{"formula": "tetragonal ordered In₀.₅Al₀.₅P", "sg": "P-4m2, no. 115", "case": "point defect Cᵢ", "xc": "DD-RSH-CAM", "nearest-neighbor C-P distance (charge state +2) [Å]": 1.74, "nearest-neighbor C-P distance (charge state +1) [Å]": 1.78, "nearest-neighbor C-P distance (charge state 0) [Å]": 1.71, "nearest-neighbor C-P distance (charge state -1) [Å]": 1.77, "nearest-neighbor C-P distance (charge state -2) [Å]": 1.83}